DFT results

the second transition state in the aqueous cleavage of the Si-N bond of SiF3-N(CH3)2 (a cluster model of SiCN) by HF, 3 further explicit waters, etchant at 1 mol/L, associative path; at this point: 2 H transfers
functional: ωB97M-V/SMD//B3LYP-D4
Wiberg index of the scissile Si–N bond to the leaving group: 0.67
charge of the central Si in Knizia's intrinsic atomic orbital scheme: 2.00 e
q$_{IAO}$(leaving N): -0.69 e

TS3 of the acid hydrolysis of the Si-N bond in Si(NHSiH$_3$)$_2$F-NHSiH$_3$ (a silicon nitride cluster model) with H$_3$O⁺ in water, 3 further explicit waters, etchant at 1 mol/L, associative path; at this point: H transfer
functional: ωB97M-V/SMD//B3LYP-D4
Wiberg index of the scissile Si–N bond to the leaving group: 0.43
q$_{IAO}$(leaving N): -0.93 e

second intermediate in the aqueous cleavage of the Si-N bond of Si(OSiH3)(NH2)2-NHSiH3 (a cluster model of silicon oxynitride) by HF2⁻ with NH4⁺, 3 further explicit waters, etchant at 1 mol/L, its parts already together, associative path; at this point: adduct
functional: ωB97M-V/SMD//B3LYP-D4
Wiberg index of the scissile Si–N bond to the leaving group: 0.82
charge of the central Si in Knizia's intrinsic atomic orbital scheme: 1.83 e
q$_{IAO}$(leaving N): -1.17 e
Wiberg bond index of the newly formed Si–F bond: 0.48

second intermediate of the SiF$_3$–NHSiH$_3$ cluster (modelling silicon nitride) during aqueous cleavage of its Si–N bond by F⁻, 6 further explicit waters, etchant at 1 mol/L, associative path; at this point: adduct
functional: ωB97M-V/SMD//B3LYP-D4
Wiberg index of the scissile Si–N bond to the leaving group: 0.59
charge of the central Si in Knizia's intrinsic atomic orbital scheme: 1.94 e
q$_{IAO}$(leaving N): -1.16 e
Wiberg bond index of the newly formed Si–O bond: 0.39

transition state of the first step of aqueous silicon–nitrogen bond cleavage by H$_3$PO$_4$ in the silicon nitride model compound Si(NH$_2$)$_2$(OH)–NHSiH$_3$, 2 further explicit waters, etchant at 1 mol/L, associative path; at this point: Si-O forms and H transfer
functional: ωB97M-V/SMD//B3LYP-D4
Wiberg index of the scissile Si–N bond to the leaving group: 0.86
charge of the central Si in Knizia's intrinsic atomic orbital scheme: 1.81 e
q$_{IAO}$(leaving N): -1.17 e
Wiberg bond index of the forming Si–O bond: 0.15

third intermediate (INT3) in the aqueous cleavage of the Si-N bond of Si(NHSiH$_3$)F$_2$-NHSiH$_3$, a silicon nitride cluster model, by the HF$_2$⁻ anion, 3 further explicit waters, etchant at 1 mol/L, associative path; at this point: adduct
functional: ωB97M-V/SMD//B3LYP-D4
Wiberg index of the scissile Si–N bond to the leaving group: 0.55
q$_{IAO}$(leaving N): -0.98 e

first intermediate in the aqueous cleavage of the Si-N bond of Si(NH2)2-NH in the ring Si(NH2)2NH(SiH2NH)3 (a cluster model of silicon nitride) by acid hydrolysis with H3O⁺, 3 further explicit waters, etchant at 1 mol/L, associative path; at this point: adduct
functional: ωB97M-V/SMD//B3LYP-D4
Wiberg index of the scissile Si–N bond to the leaving group: 0.77
charge of the central Si in Knizia's intrinsic atomic orbital scheme: 1.72 e
q$_{IAO}$(leaving N): -1.18 e
Wiberg bond index of the newly formed Si–O bond: 0.41

fourth intermediate in the aqueous cleavage of the Si-N bond of Si(NH2)2(OH)-NHSiH3 (a cluster model of silicon nitride) by acid hydrolysis with H3O⁺, 2 further explicit waters, etchant at 1 mol/L, associative path; at this point: adduct
functional: ωB97M-V/SMD//B3LYP-D4
Wiberg index of the scissile Si–N bond to the leaving group: 0.42
charge of the central Si in Knizia's intrinsic atomic orbital scheme: 1.78 e
q$_{IAO}$(leaving N): -0.92 e

transition state 4 for HF-mediated Si-N bond scission in SiF$_3$-NHSi(NH$_2$)$_3$, a cluster model of SiN_x, in aqueous solution, 3 further explicit waters, etchant at 1 mol/L, associative path; at this point: Si-N breaks
functional: ωB97M-V/SMD//B3LYP-D4
Wiberg index of the scissile Si–N bond to the leaving group: 0.06
charge of the central Si in Knizia's intrinsic atomic orbital scheme: 2.03 e
q$_{IAO}$(leaving N): -1.03 e

third transition state for cleavage of the Si–N bond in the SiCN cluster model SiF$_3$-NHCH$_3$ by HF$_2$⁻ in aqueous solution, 3 further explicit waters, etchant at 1 mol/L, associative path; at this point: Si-F forms
functional: ωB97M-V/SMD//B3LYP-D4
Wiberg index of the scissile Si–N bond to the leaving group: 0.48
charge of the central Si in Knizia's intrinsic atomic orbital scheme: 2.05 e
q$_{IAO}$(leaving N): -0.64 e
Wiberg bond index of the forming Si–F bond: 0.04

first intermediate in the aqueous cleavage of the Si-N bond of Si(NHSiH3)2(NH2)-NHSiH3 (a cluster model of silicon nitride) by HF with HCl, 3 further explicit waters, etchant at 1 mol/L, its parts already together, associative path; at this point: adduct
functional: ωB97M-V/SMD//B3LYP-D4
Wiberg index of the scissile Si–N bond to the leaving group: 0.77
charge of the central Si in Knizia's intrinsic atomic orbital scheme: 1.75 e
q$_{IAO}$(leaving N): -1.18 e
Wiberg bond index of the newly formed Si–F bond: 0.43